Compound & Space group & System & Functional & Remark & Result & measured \\
\hline
Mg5Cu3 & Cmmm & on the lattice of Mg5Au3 & r2SCAN meta-GGA & - & average nearest-neighbour interatomic distance 2.813 Å; average distance from the Cu site to its first coordination shell 2.897 Å & - \\
orthorhombic Mg2Cu3Zn3 & Amm2, No. 38 & - & r2SCAN+SOC & - & near-Fermi-level density of states (DOS, window half-width ≈ 0.2 eV) 0.206 states/eV per atom & - \\
half-Heusler HfPdSn & - & - & GGA-PBEsol & - & lowest zone-center optical phonon frequency (negative if imaginary) 153.6 cm-1 & - \\
monoclinic W3MoSO7 & Pm, No. 6 & - & PET-OMAD-S+D3(BJ) (machine-learned potential) & - & bulk modulus 103 GPa & - \\
monoclinic LuGaNb2O8 & Cm, No. 8 & - & r2SCAN meta-GGA & without LO-TO splitting & ω_max(Γ) 899 cm-1 & - \\
B3 beryllium monosulfide & - & -0.75% equibiaxial strain in (110) & r2SCAN meta-GGA & - & density ρ 2.385 g/cm3; average nearest-neighbour interatomic distance 2.097 Å; shortest bond length from S to its first coordination sphere 2.097 Å; first-shell S bond distance (max.) 2.106 Å; out-of-plane strain normal to (110) 0.351 % & unstrained BeS (ZnS type, F-43m): density = 2.36 g/cm³ \\
orthorhombic InGaPAs & Pmm2, No. 25 & -1.2% [001] uniaxial strain & r2SCAN meta-GGA & - & energy relative to the unstrained structure 0.828 meV/atom; uniaxial tensile stress (negative in compression) -0.856 GPa & - \\
tetragonal LiSrAs & P4/nmm, No. 129 & cell parameters taken from LiSrP & SOGGA & - & calculated band-gap energy 0.4 eV & - \\